Simulation summary

Crystal & Space group & Case & Method & Work function [eV] \\
\hline
TaCuZn2 & - & (110) film, about 8 Å thick, with Au for the outermost Cu & HSE06 & 4.43 \\
orthorhombic Sb$_{4}$Se$_{3}$Te$_{3}$ & Immm, No. 71 & (010) surface, 9.1 Å thick & HSEsol & 4.40 \\